{"compound": "trigonal lutetium scandium oxide", "space_group": "P3m1", "system": "lead-for-scandium substitution (PbSc), substituted fraction x = 1/6", "method": "LDA", "a-axis length [Å]": 3.462, "c [Å]": 5.546, "average distance from the impurity site to the 4 nearest atoms [Å]": 2.233, "per-atom volume change ΔV/V0 [%]": 2.719}
{"compound": "orthorhombic ordered Si0.5Ge0.5", "space_group": "Iba2", "system": "neutral germanium self-interstitial (Ge_{i}), 32 atoms/cell", "method": "GFN1-xTB (tight binding)", "density of states within about 0.4 eV of the Fermi energy [states/eV per atom]": 0.246}
{"compound": "(11-20)-oriented rhombohedral Si3C surface", "space_group": "R3m", "system": "4.9 Å thick film", "method": "LDA", "work function φ [eV]": 5.16}
{"compound": "(010)-oriented orthorhombic Ta2NbN3 surface", "space_group": "Amm2", "system": "7.3 Å thick film", "method": "r2SCAN", "work function φ [eV]": 4.42}
{"compound": "hexagonal AlB5N6", "space_group": "P-62m", "method": "PBE0@PBE", "theoretical VBM–CBM gap [eV]": 5.91}
{"compound": "trigonal ordered Hg0.5Zn0.5S", "space_group": "P3m1", "method": "PBEsol", "mean atomic volume [A^3/atom]": 22.2}
{"compound": "In4SbAsP2", "space_group": "P-42m", "method": "PET-OMat-S (machine-learned potential)", "polycrystalline longitudinal elastic wave velocity vl [km s⁻¹]": 4.070, "polycrystalline transverse sound velocity [km s⁻¹]": 2.280, "elastic Debye temperature θD [K]": 244.1}
{"compound": "orthorhombic LaPtInSi2", "space_group": "Pmm2", "method": "PBEsol", "density of states within about 0.4 eV of the Fermi energy [states/eV per atom]": 0.341}
{"compound": "TiAlGa2O6", "space_group": "R3", "method": "optB88-vdW", "remark": "doubtful: it includes the strain energy of another functional's geometry", "ΔH_mix relative to TiAl3O6 (R3) and TiGa3O6 (R3) [meV/atom]": 4.501}
{"compound": "trigonal MgCdZnO3", "space_group": "P3m1", "method": "vdW-DF-C09", "remark": "doubtful", "hole eff. mass (directional harmonic avg.) [m_0]": 0.543}
{"compound": "hexagonal HfZr2NbN4", "space_group": "P-6m2", "method": "PBEsol", "density of states within about 0.4 eV of the Fermi energy [states/eV per atom]": 0.325}
{"compound": "(010)-oriented orthorhombic YCoC2 surface", "space_group": "Amm2", "system": "4.5 Å thick film", "method": "revPBE", "remark": "doubtful", "density of states within about 0.2 eV of the Fermi energy [states/eV per atom]": 0.314}
{"compound": "BaTiO3", "space_group": "Amm2", "system": "neutral Ba vacancy, 30-atom cell", "method": "PBEsol", "average outward displacement of the defect's nearest neighbors [Å]": 0.039, "largest displacement of a host atom [Å]": 0.091}
{"compound": "hexagonal Li2AuP", "space_group": "P63/mmc", "method": "PBE", "c33 [GPa]": 89.10, "c44 [GPa]": 21.38}
{"compound": "monoclinic Cs3La3Si2I4", "space_group": "Cc", "system": "neutral iodine-site vacancy (VI) (site 2 of 4), 24-atom cell, chemical potentials of the pure elements", "method": "AM05", "remark": "doubtful: it includes the strain energy of another functional's geometry", "formation energy [eV]": 4.23}
{"compound": "trigonal In3NPAs", "space_group": "P3m1", "method": "MACE-MPA-0 (machine-learned potential)", "Hill shear modulus [GPa]": 26.18, "isotropic Young's modulus in the Voigt–Reuss–Hill (VRH) scheme [GPa]": 69.97, "c11 [GPa]": 109.5, "c12 [GPa]": 49.62, "c13 [GPa]": 47.01, "c33 [GPa]": 137.8}
{"compound": "L12 Pt3Mn", "space_group": "Pm-3m", "system": "(111) surface, 9.1 Å film", "method": "RPBE", "net magnetic moment μ [Bohr magnetons per atom]": 1.13}
{"compound": "TiWCN", "space_group": "P3m1", "method": "LDA", "density of states within about 0.4 eV of the Fermi energy [states/eV per atom]": 0.493, "largest single-site spin moment (m_max) [Bohr magnetons]": 0.000}
{"compound": "(100)-oriented beta-NaFeO2-type zinc germanium dinitride surface", "system": "13.6 Å thick film", "method": "HSE06@PBE", "electron affinity (EA) [eV]": 4.13}
{"compound": "(110)-oriented CsCl-type VFe surface", "system": "16.1 Å thick film", "method": "PBEsol", "density of states within about 0.2 eV of the Fermi energy [states/eV per atom]": 1.189, "spin polarization near EF [%]": 49.54, "largest single-site spin moment (m_max) [Bohr magnetons]": 0.947}
{"compound": "cubic ordered CdSe0.75S0.25", "space_group": "P-43m", "method": "PBE", "mean atomic volume [A^3/atom]": 29.0}
{"compound": "orthorhombic Fe3CoPd4Ni4", "space_group": "Pmm2", "system": "manganese-for-iron substitution (MnFe) (next to 4 Co, 4 Ni and 4 Pd), doped with 16.7% manganese", "method": "LDA", "density of states within about 0.4 eV of the Fermi energy [states/eV per atom]": 1.016, "spin polarization near EF [%]": -43.43, "net magnetic moment of the simulation cell (spin only) [Bohr magnetons]": 28.52, "largest single-site spin moment (m_max) [Bohr magnetons]": 3.034}
{"compound": "Ge5Si9", "space_group": "C2", "system": "neutral Si vacancy (site 2 of 5), 28-atom cell", "method": "WC", "remark": "doubtful", "net magnetic moment of the simulation cell (spin only) [Bohr magnetons]": 0.430, "largest single-site spin moment (m_max) [Bohr magnetons]": 0.071}
{"compound": "GeBiSb3Se7", "space_group": "P3m1", "system": "Ti substituting for Sb (site 2 of 3), 1 in 12", "method": "LDA", "remark": "doubtful: it includes the strain energy of another functional's geometry", "substitution energy [eV]": -1.58}
{"compound": "hexagonal close-packed strontium", "method": "r2SCAN+D4", "density of states within about 0.2 eV of the Fermi energy [states/eV per atom]": 1.344, "avg. Fermi velocity vF [10⁵ m/s]": 3.190}
{"compound": "orthorhombic TiW", "space_group": "Cmmm", "method": "PBEsol", "E_f [eV per atom]": -0.03}
{"compound": "(11-20)-oriented hexagonal-diamond germanium surface", "system": "6.0 Å slab, dangling bonds saturated with H", "method": "r2SCAN", "E_vac − E_VBM [eV]": 5.15}
{"compound": "WSeTe", "system": "neutral W-on-Se antisite in a sheet, 36-atom cell, from the pure elements", "method": "r2SCAN", "formation energy [eV]": 6.10}
{"compound": "BaSi2", "space_group": "P6/mmm", "method": "optB88-vdW", "density of states within about 0.2 eV of the Fermi energy [states/eV per atom]": 0.588}
{"compound": "(110)-oriented zinc blende gallium monoarsenide surface", "system": "22.0 Å thick film", "method": "LDA", "remark": "doubtful: it includes the strain energy of another functional's geometry", "surface energy per unit area [J/m2]": 0.80, "measured": "surface energy 0.76 J/m² (single crystal, (110) face, double cantilever beam)"}
{"compound": "Cd5S3SeTe", "space_group": "R3m", "system": "(11-20) surface, 6.4 Å film", "method": "PBE", "electron affinity (EA) [eV]": 3.66}
{"compound": "ThCr2Si2-type BaRh2As2", "space_group": "I4/mmm", "system": "neutral N interstitial, 25-atom cell, from the pure elements", "method": "PBEsol", "formation energy [eV]": 1.68}